Crystal; Case; Theory; Remark; Core-level Si 2p3/2 binding energy (from the vacuum level of the adsorbate-free surface, calibrated to one measured line) [eV]; Core-level Si 2p3/2 binding-energy shift (relative to the substrate's own line) [eV]
H/Si(100)-(2×1) (1 ML, one H per dimer atom); "surface Si atom (bonded to 3 Si, and to Cl of the adsorbate; level with the adsorbate-free surface's top heavy atom) beside the adsorbed product of the step Si-H* + MoCl5 → Si-Cl* + MoHCl4, adsorbed at a surface density of 0.85 × 10¹⁴ per cm²"; HSE06 ΔSCF on r2SCAN+rVV10 geometries; the product may have lower forms; 104.90; 0.99